G-phase Hf6Co16Si7: calculated and measured properties

Lattice constant a
- calculated, DFT (PBE): 11.33 Å
- measured: 11.404 Å (Th6Mn23 type (G phase))